Simulation summary

formula	case	method	remark	result
gaseous BFI	name: fluoroiodoboron	ωB97M-V//ωB97X-D3(BJ)	-	I 5p share of the extra electron's orbital in the relaxed anion 67 %; B 2s share of the extra electron's orbital in the relaxed anion 16 %; B 2p share of the extra electron's orbital in the relaxed anion 12 %; root-mean-square radius of the extra electron's orbital in the relaxed anion 2.1 Å
gaseous SnCl2I	name: dichloroiodotin	ωB97M-V//ωB97X-D3(BJ)	-	I 5p share of the extra electron's orbital in the relaxed anion 29 %; Sn 5s share of the extra electron's orbital in the relaxed anion 26 %; Cl 3p share of the extra electron's orbital in the relaxed anion 22 %; Sn 5p share of the extra electron's orbital in the relaxed anion 21 %; root-mean-square radius of the extra electron's orbital in the relaxed anion 2.4 Å
gaseous CI4	name: tetraiodomethane	ωB97M-V//ωB97X-D3(BJ)	-	I 5p share of the extra electron's orbital in the relaxed anion 65 %; C 2s share of the extra electron's orbital in the relaxed anion 30 %; share of the extra electron's orbital in the relaxed anion that lies outside the free atoms' occupied shells 4 %; root-mean-square radius of the extra electron's orbital in the relaxed anion 2.7 Å
gaseous SnFI2	name: fluorodiiodotin	ωB97M-V//ωB97X-D3(BJ)	-	I 5p share of the extra electron's orbital in the relaxed anion 49 %; Sn 5s share of the extra electron's orbital in the relaxed anion 24 %; Sn 5p share of the extra electron's orbital in the relaxed anion 21 %; F 2p share of the extra electron's orbital in the relaxed anion 5 %; root-mean-square radius of the extra electron's orbital in the relaxed anion 2.5 Å
gaseous GeCl2I	name: dichloroiodogermyl radical	ωB97M-V//ωB97X-D3(BJ)	-	I 5p share of the extra electron's orbital in the relaxed anion 34 %; Cl 3p share of the extra electron's orbital in the relaxed anion 23 %; Ge 4s share of the extra electron's orbital in the relaxed anion 21 %; Ge 4p share of the extra electron's orbital in the relaxed anion 20 %; root-mean-square radius of the extra electron's orbital in the relaxed anion 2.3 Å
gaseous RhI4	name: rhodium tetraiodide	ωB97M-V//ωB97X-D3(BJ)	a ground state's spin is unsure	I 5p share of the extra electron's orbital in the relaxed anion 50 %; Rh 4d share of the extra electron's orbital in the relaxed anion 49 %; root-mean-square radius of the extra electron's orbital in the relaxed anion 2.2 Å
gaseous GaFI2	name: fluorodiiodogallium	ωB97M-V//ωB97X-D3(BJ)	-	I 5p share of the extra electron's orbital in the relaxed anion 35 %; Ga 4s share of the extra electron's orbital in the relaxed anion 34 %; Ga 4p share of the extra electron's orbital in the relaxed anion 19 %; F 2p share of the extra electron's orbital in the relaxed anion 5 %; share of the extra electron's orbital in the relaxed anion that lies outside the free atoms' occupied shells 7 %; root-mean-square radius of the extra electron's orbital in the relaxed anion 2.3 Å
gaseous GeBrI2	name: bromodiiodogermyl radical	ωB97M-V//ωB97X-D3(BJ)	-	I 5p share of the extra electron's orbital in the relaxed anion 46 %; Ge 4p share of the extra electron's orbital in the relaxed anion 20 %; Ge 4s share of the extra electron's orbital in the relaxed anion 19 %; Br 4p share of the extra electron's orbital in the relaxed anion 14 %; root-mean-square radius of the extra electron's orbital in the relaxed anion 2.5 Å
gaseous CFClBrI	name: bromochlorofluoroiodomethane	ωB97M-V//ωB97X-D3(BJ)	-	I 5p share of the extra electron's orbital in the relaxed anion 43 %; C 2p share of the extra electron's orbital in the relaxed anion 19 %; C 2s share of the extra electron's orbital in the relaxed anion 16 %; Br 4p share of the extra electron's orbital in the relaxed anion 8 %; Cl 3p share of the extra electron's orbital in the relaxed anion 6 %; share of the extra electron's orbital in the relaxed anion that lies outside the free atoms' occupied shells 4 %
gaseous ReI5	name: rhenium pentaiodide	ωB97M-V//ωB97X-D3(BJ)	-	I 5p share of the extra electron's orbital in the relaxed anion 52 %; Re 5d share of the extra electron's orbital in the relaxed anion 46 %; root-mean-square radius of the extra electron's orbital in the relaxed anion 2.3 Å